First-principles data

[r²SCAN+rVV10 and r²SCAN] AgZnGaTe₃ (No. 8) (remark: signs depend on the cell's orientation): piezoelectric stress coefficient (e11) = 0.00 C/m², piezoelectric stress coefficient (e12) = -0.04 C/m², piezoelectric stress coefficient (e13) = 0.01 C/m², piezoelectric stress coefficient (e15) = 0.02 C/m², piezoelectric stress coefficient (e24) = 0.07 C/m², piezoelectric stress coefficient (e26) = -0.07 C/m²
[r²SCAN+rVV10 and r²SCAN] Cu₃NbTe₂Se₂ (No. 35) (remark: signs depend on the cell's orientation): piezoelectric stress coefficient (e15) = 0.10 C/m², piezoelectric stress coefficient (e24) = -0.13 C/m², piezoelectric stress coefficient (e31) = 0.01 C/m², piezoelectric stress coefficient (e32) = -0.17 C/m², piezoelectric stress coefficient (e33) = -0.02 C/m²
[r²SCAN+rVV10 and r²SCAN] Se₂S (No. 5) (remark: signs depend on the cell's orientation): piezoelectric stress coefficient (e14) = 0.09 C/m², piezoelectric stress coefficient (e16) = 0.48 C/m², piezoelectric stress coefficient (e21) = 0.48 C/m², piezoelectric stress coefficient (e22) = -0.04 C/m², piezoelectric stress coefficient (e23) = 0.09 C/m², piezoelectric stress coefficient (e25) = 0.02 C/m²
[r²SCAN and HSE06] CuMnGaS₃ (No. 8) (remark: signs depend on the cell's orientation): piezoelectric stress coefficient (e11) = 0.14 C/m², piezoelectric stress coefficient (e12) = -0.05 C/m², piezoelectric stress coefficient (e13) = -0.07 C/m², piezoelectric stress coefficient (e15) = 0.02 C/m², piezoelectric stress coefficient (e24) = 0.08 C/m², piezoelectric stress coefficient (e26) = -0.09 C/m²
[r²SCAN+rVV10 and r²SCAN] Hg₃AsSe₄Br (No. 186) (remark: signs depend on the cell's orientation): piezoelectric stress coefficient (e15) = 0.00 C/m², piezoelectric stress coefficient (e31) = 0.07 C/m², piezoelectric stress coefficient (e33) = 0.16 C/m²
[r²SCAN+U and HSE06] Mg₃Fe₂O₇ (No. 36) (remark: signs depend on the cell's orientation): piezoelectric stress coefficient (e15) = 0.56 C/m², piezoelectric stress coefficient (e24) = 0.94 C/m², piezoelectric stress coefficient (e31) = -0.43 C/m², piezoelectric stress coefficient (e32) = 0.19 C/m², piezoelectric stress coefficient (e33) = 1.40 C/m²
[r²SCAN+rVV10 and PBEsol+U] Ag₂MnGeSe₄ (No. 31) (remark: signs depend on the cell's orientation): piezoelectric stress coefficient (e15) = 0.06 C/m², piezoelectric stress coefficient (e24) = 0.15 C/m², piezoelectric stress coefficient (e31) = 0.13 C/m², piezoelectric stress coefficient (e32) = 0.11 C/m², piezoelectric stress coefficient (e33) = -0.28 C/m²
[DFT (r2SCAN)] MgRh₂SnO₆ (No. 146) (remark: signs depend on the cell's orientation): piezoelectric stress coefficient (e11) = -0.02 C/m², piezoelectric stress coefficient (e14) = -0.01 C/m², piezoelectric stress coefficient (e15) = -0.36 C/m², piezoelectric stress coefficient (e22) = -0.28 C/m², piezoelectric stress coefficient (e31) = -0.28 C/m², piezoelectric stress coefficient (e33) = 0.39 C/m²
[DFT (r2SCAN)] LiAsSe2 (Cc) (remark: signs depend on the cell's orientation): piezoelectric stress coefficient (e11) = -0.23 C/m², piezoelectric stress coefficient (e12) = 0.00 C/m², piezoelectric stress coefficient (e13) = 0.10 C/m², piezoelectric stress coefficient (e15) = -0.02 C/m², piezoelectric stress coefficient (e24) = -0.24 C/m², piezoelectric stress coefficient (e26) = -0.09 C/m²
[r²SCAN+U and HSE06] Mg2MnVO6 (P1) (remark: signs depend on the cell's orientation): piezoelectric stress coefficient (e31) = -0.50 C/m², piezoelectric stress coefficient (e32) = -1.01 C/m², piezoelectric stress coefficient (e33) = -2.18 C/m², piezoelectric stress coefficient (e34) = -0.36 C/m², piezoelectric stress coefficient (e35) = 0.17 C/m², piezoelectric stress coefficient (e36) = 0.24 C/m²
[DFT (r2SCAN)] BaMo2TeO9 (P21) (remark: signs depend on the cell's orientation): piezoelectric stress coefficient (e34) = 0.20 C/m², piezoelectric stress coefficient (e36) = 0.36 C/m²
[r²SCAN+rVV10 and r²SCAN] aluminium selenide (Al₂Se₃) (No. 9) (remark: signs depend on the cell's orientation): piezoelectric stress coefficient (e11) = -0.19 C/m², piezoelectric stress coefficient (e12) = 0.12 C/m², piezoelectric stress coefficient (e13) = 0.03 C/m², piezoelectric stress coefficient (e15) = -0.10 C/m², piezoelectric stress coefficient (e24) = 0.00 C/m², piezoelectric stress coefficient (e26) = 0.08 C/m²